## Zr$_4$Ti$_3$N$_7$ (P$\bar{1}$, #2), bismuth on the titanium site (BiTi) (site 2 of 2), 1 in 6
BEEF-vdW results
density of states within about 0.4 eV of the Fermi level: 0.382 states/eV per atom

## Pd7CuAs2 (I4/mmm), Ge substituting for As, 1 in 6
r2SCAN+SOC results
density of states within about 0.4 eV of the Fermi level: 0.448 states/eV per atom

## Ti$_3$NiS$_6$ (P$\bar{3}$1c, #163), cobalt on the nickel site (CoNi), 1 in 4
GGA-PBEsol results
density of states within about 0.4 eV of the Fermi level: 0.440 states/eV per atom

## SnNb$_2$MoS$_8$ (P3m1, #156)
r2SCAN+D3(BJ) results
density of states within about 0.4 eV of the Fermi level: 0.244 states/eV per atom
spin polarisation near the Fermi level: -38.32 %
largest spin moment on one atom: 0.475 μB